Simulation summary

VBrF2 [C2/m, no. 12], temperature: 300 by r2SCAN+U+rVV10 (remark: without scattering by spins) → lattice thermal conductivity in r2SCAN+U with dispersion forces at 300 K in the best direction 8.2 W/(m K), mean lattice thermal conductivity with one isotope of each element at 300 K by the Boltzmann equation in r2SCAN+U 5.83 W/(m K), lattice thermal conductivity along a at 300 K by the Boltzmann equation in r2SCAN+U 1.28 W/(m K), lattice thermal conductivity along b at 300 K by the Boltzmann equation in r2SCAN+U 8.25 W/(m K), lattice thermal conductivity along c at 300 K by the Boltzmann equation in r2SCAN+U 7.91 W/(m K)